Computed values

formula	symmetry	case	method	result
Zn5Se4Te	I-4m2	-2% biaxial strain in the (100) plane	PBE	lattice constant c 28.46 Å; density 5.304 g/cm³; mean distance to the nearest neighbour 2.483 Å; shortest distance from Te to its first shell of neighbours 2.602 Å; longest distance from Te to its first shell of neighbours 2.615 Å; strain normal to the (100) plane 1.526 %
Rh3Si2	P-3m1	ε_biax = -1.5% in the (10-10) plane	PBEsol	lattice constant c 4.995 Å; density 8.900 g/cm³; mean distance to the nearest neighbour 2.388 Å; shortest distance from Rh to its first shell of neighbours 2.367 Å; longest distance from Rh to its first shell of neighbours 2.875 Å; strain normal to the (10-10) plane 1.547 %
O8Si2TaY	I-4m2	uniaxial [100] strain of -2%	PBE	lattice constant c 6.021 Å; density 5.640 g/cm³; mean distance to the nearest neighbour 1.721 Å; shortest distance from Ta to its first shell of neighbours 2.069 Å; longest distance from Ta to its first shell of neighbours 2.203 Å; mean transverse strain 0.340 %
MgTiCo6C2	P4/mmm	-1% uniaxial strain along [100]	PBEsol	lattice constant c 7.476 Å; density 7.317 g/cm³; mean distance to the nearest neighbour 1.998 Å; shortest distance from Ti to its first shell of neighbours 2.540 Å; longest distance from Ti to its first shell of neighbours 2.613 Å; mean transverse strain 0.240 %